Crystal; Space group; Theory; Magnetic moment [μB/atom]
BiMnSn2Te5 (bismuth manganese tin telluride); P2_1; r2SCAN+rVV10; 0.0